* VRh (P4/mmm): r²SCAN net spin moment 0.00 μB/atom
* Si: silicon with 1 C and 2 Si added, structure 44aae7: PBEsol relative energy (starting structure = 0) 2.12 eV